Calculated properties

HSE06-D3(BJ)//r2SCAN+rVV10 predicts that the etch step OH(g) → OH (on the site's own Si and its neighbour Si), with the surface's Si-Si parted (the first reaction of OH• near the Si-Si back bond of (*Si)(*SiH)2Si(OH)) on (110) surface of silicon with one H atop every top-layer Si atom (1.25 nm² cell) (remark: this method missed its lab check on barriers; a barrierless path may exist; a lower path may exist; another bond may react more easily; semilocal DFT tends to lower or remove radicals' barriers) has an activation energy from the initial state of 0.16 eV, an ETS relative to the separated reactants of -1.78 eV and an activation energy of the reverse reaction of 0.17 eV.
RPBE//r2SCAN+rVV10 gives the reaction O-AlMeCl* + H2O2 → O-AlCl(OMe)* + H2O (oxidant's insertion; following O-H* + AlMe2Cl → O-AlMeCl* + CH4; the grafted Al is bonded to one O and two OH of the surface) on hydroxylated α-Al₂O₃(0001), with 15.3 bridging OH per nm² (1.37 nm² cell) (remark: not checked against measurements; a structure isn't fully relaxed) an activation energy from the adsorbed state of 0.47 eV, an energy of the transition state with respect to the infinitely separated reactants of 0.39 eV and a backward activation energy from the adsorbed product complex of 4.44 eV.
RPBE//r2SCAN+rVV10 predicts that the ligand transfer F* + SiH2Cl2 → Cl* + SiH2FCl, which hands Cl to a top Ga atom (originally bonded to 3 F and 2 O) on surface-fluorinated β-Ga₂O₃(010), 11.6 F nm⁻² (1.37 nm² cell) (remark: r2SCAN+rVV10 missed its lab check on barriers; a lower path may exist; the surface is metastable, as it has a lower form) has an activation energy from the adsorbed state of -0.03 eV, an ETS relative to the separated reactants of 0.55 eV and a backward barrier from the adsorbed product state of 0.52 eV.
HSE06-D3(BJ)//r2SCAN+rVV10 with a ωB97M-V cluster correction gives the reaction O-Sc(C5H5)2* + H2O → O-Sc(C5H5)(OH)* + CpH (co-reactant's ligand exchange; following O-H* + ScCp3 → O-Sc(C5H5)2* + CpH; the grafted Sc is bonded to one O and one OH of the surface) on α-cristobalite SiO2(101) with 4.9 single silanols per nm² (1.63 nm² cell) (remark: r2SCAN+rVV10 missed its lab check on barriers) an activation energy from the adsorbed state of 1.31 eV, an energy of the transition state with respect to the infinitely separated reactants of 0.21 eV and a backward activation energy from the adsorbed product complex of 0.66 eV.
r2SCAN+rVV10 predicts that the reaction SiH2(g) → SiH2* (addition to dangling bonds; one Si atom bonds to the bare site) at a bare C atom on otherwise H-covered diamond(111) (a neighbouring C bears H, 0.88 nm² cell) (remark: this method missed its lab check on barriers; no saddle was found) has an activation energy from the start of the reaction path of 0.00 eV.
r2SCAN+rVV10 gives the etch step (*Ge)SiF3 → *GeF + SiF2(g) (SiF2 leaving) on Ge(111):H (1 H per top Ge) (1.25 nm² cell) (remark: this method missed its lab check on barriers; the saddle may be that of another motion) an energy barrier of 2.88 eV, a backward barrier from the surface-bound products of 0.16 eV and an overall energy barrier (largest increase from any state to a subsequent one, including desorption) of 3.11 eV.
ωB97M-V//r2SCAN+rVV10 predicts that the reaction BH2* → BH* + H* (decomposition of an adsorbed fragment; the group's H moves to a surface Si atom that is two bonds from its site) at two neighbouring atoms of a step's edge (Si-BH2 and bare Si) on H-precovered 4H-SiC(000-1) surface with bilayer steps, bare only where the reaction needs open sites (2.62 nm² cell) (remark: r2SCAN+rVV10 missed its lab check on barriers; a higher saddle may lie on the way) has an activation barrier of 0.65 eV and an activation energy of the reverse reaction of 0.26 eV.
RPBE//r2SCAN+rVV10 gives the etch step (*N)2(*NH)SiF + HF(g) + NH3(g) → (*N)2SiF2···*NH2 + NH3(g) (HF adding across the Si-N back bond (to *NH), with NH3 as the proton's relay) on β-Si₃N₄(0001) passivated by 6.0 NH₂ and 6.0 NH per nm² (1.50 nm² cell) (remark: r2SCAN+rVV10 missed its lab check on barriers) an activation energy from the initial state of 1.82 eV, an ETS relative to the separated reactants of 1.19 eV, an ETS − E_intermediate for the reverse step of 0.98 eV and an overall barrier including desorption (largest rise from any state to a later one) of 1.82 eV.
r2SCAN+rVV10 predicts that the ligand transfer Cl* + Al(CH3)3 → CH3* + AlCl(CH3)2, which hands CH3 to a top La atom (originally bonded to 8 Cl) on LaCl3(10-10) (1.96 nm² cell) (remark: this method missed its lab check on barriers; a lower path may exist) has an activation energy from the adsorbed state of 1.44 eV, an ETS relative to the separated reactants of 0.44 eV, a backward barrier from the adsorbed product state of 0.06 eV and an overall barrier including desorption (largest rise from any state to a later one) of 2.00 eV.
HSE06-D3(BJ)//r2SCAN+rVV10 gives the reaction F* + H* → HF(g) (recombinative desorption) at the two atoms of one dimer (Ge-F and Sn-H) on otherwise H-covered Ge(001)-2×1 (2.56 nm² cell) (remark: r2SCAN+rVV10 missed its lab check on barriers) an activation barrier of 1.76 eV and a backward barrier from the adsorbed products of 0.75 eV.
rev-vdW-DF2//r2SCAN+rVV10 predicts that the reaction C5H5* + H* → CpH (ligand's removal by adsorbed hydrogen; following CpH → C5H5* + H*) on clean Ta(110) (1.23 nm² cell) (remark: not checked against measurements) has an activation barrier of 1.07 eV and an overall energy barrier including desorption (largest rise from any state to a later one) of 3.85 eV.
ωB97M-V//r2SCAN+rVV10 predicts that the etch step *PH + HCl(g) → Cl (on 2 In) + *PH-H (HCl splitting its H-Cl bond) on InP(100)-(2 × 2) P-dimer surface, each dimer holding one H (1.39 nm² cell) (remark: not checked against measurements) has an activation energy from the adsorbed state of 0.83 eV, an ETS relative to the separated reactants of 0.47 eV and an activation energy of the reverse reaction of 1.55 eV.